Crystal, Symmetry, Case, Functional, Remark, Result
CdIr2Sc, "Fm-3m, No. 225", -, WC, -, density of states within about 0.2 eV of the Fermi level 0.532 states/eV per atom; mean Fermi velocity 6.023 10⁵ m/s
AuAlB4, "P6/mmm, No. 191", -, GGA-PBEsol, -, density of states within about 0.2 eV of the Fermi level 0.141 states/eV per atom
CuAg2Co3, "C2/m, No. 12", on the lattice of Co3Pt2Cu, r²SCAN, -, density of states within about 0.2 eV of the Fermi level 0.596 states/eV per atom; spin polarisation near the Fermi level -59.47 %; largest spin moment on one atom 1.893 μB
Ni2B, "I4/mcm, No. 140", +4.5% shear strain between [001] and [100], r²SCAN, -, density of states within about 0.2 eV of the Fermi level 0.583 states/eV per atom; energy relative to the unstrained cell 5.309 meV/atom; shear stress 4.476 GPa
GaTlSTe, "P3m1, No. 156", -, LDA, -, density of states within about 0.2 eV of the Fermi level 0.111 states/eV per atom
Al3In2N3P2, "R3m, No. 160", on the lattice of Ga2Al3N3P2, SCAN, -, density of states within about 0.2 eV of the Fermi level 0.085 states/eV per atom
VTiTaGe3, Imm2, at 5 GPa, r²SCAN, -, density of states within about 0.2 eV of the Fermi level 0.710 states/eV per atom
In5IrHf, "P4/mmm, No. 123", -, GGA-PBEsol, -, density of states within about 0.2 eV of the Fermi level 0.449 states/eV per atom; shear modulus (Hill average) 32.97 GPa; Young's modulus (Hill average) 88.97 GPa; elastic constant C11 155.1 GPa; elastic constant C12 57.36 GPa; elastic constant C13 80.01 GPa
LuMg4La3, "P4/mmm, No. 123", "+2.25% biaxial strain in the (001) plane, other dimensions held", rev-vdW-DF2, -, density of states within about 0.2 eV of the Fermi level 1.135 states/eV per atom
NiNb5, "P4/mmm, No. 123", -, HSE, -, density of states within about 0.2 eV of the Fermi level 0.803 states/eV per atom
Ga2GeN, "P63/mmc, No. 194", -, LDA, -, density of states within about 0.2 eV of the Fermi level 0.354 states/eV per atom
In2Bi6N, "Fm-3m, No. 225", -, GGA-PBEsol, doubtful, density of states within about 0.2 eV of the Fermi level 0.593 states/eV per atom
LiNiLa2Ge4, "Amm2, No. 38", -, GGA-PBEsol, -, density of states within about 0.2 eV of the Fermi level 0.347 states/eV per atom
Ti2W5, Fmmm, -2.25% biaxial strain in the (001) plane, r²SCAN, -, "density of states within about 0.2 eV of the Fermi level 0.856 states/eV per atom; energy relative to the unstrained cell 25.10 meV/atom; mean in-plane stress, positive in tension -11.13 GPa"
Ga2CoHf, "Cmcm, No. 63", +1% biaxial strain in the (100) plane, GGA-PBEsol, -, "density of states within about 0.2 eV of the Fermi level 0.433 states/eV per atom; energy relative to the unstrained cell 1.928 meV/atom; mean in-plane stress, positive in tension 2.143 GPa"
Cu2Ge2SSe3, "Cmmm, No. 65", -, r²SCAN-L, -, density of states within about 0.2 eV of the Fermi level 0.521 states/eV per atom
NiPd4Ru4, "I4/mmm, No. 139", "+3% uniaxial strain along [001], other dimensions held", GGA-PBEsol, -, "density of states within about 0.2 eV of the Fermi level 1.499 states/eV per atom; energy relative to the unstrained cell 14.16 meV/atom; uniaxial stress, positive in tension 10.90 GPa"
RuI3, "C2/m, No. 12", -, PBEsol+SOC, -, density of states within about 0.2 eV of the Fermi level 1.169 states/eV per atom; largest spin moment on one atom 0.023 μB
HgCu5, P-62m, -, WC, -, density of states within about 0.2 eV of the Fermi level 0.287 states/eV per atom
Ga4BAs4Sb, "R3m, No. 160", -, r²SCAN, -, density of states within about 0.2 eV of the Fermi level 0.044 states/eV per atom
Nb3Ir2, P4/mmm, on the lattice of V3Ir2, GGA-PBEsol, doubtful, density of states within about 0.2 eV of the Fermi level 0.758 states/eV per atom
TiFeN, P4/nmm, -, rMS-RPBEl, -, density of states within about 0.2 eV of the Fermi level 0.504 states/eV per atom; spin polarisation near the Fermi level -23.95 %; largest spin moment on one atom 2.558 μB
MgFePd6, P4/mmm, -2% biaxial strain in the (001) plane, MVS, -, density of states within about 0.2 eV of the Fermi level 0.779 states/eV per atom; spin polarisation near the Fermi level -28.05 %; largest spin moment on one atom 3.469 μB
Cr7Ge, "Pm-3, No. 200", -, LDA (VWN), -, density of states within about 0.2 eV of the Fermi level 0.969 states/eV per atom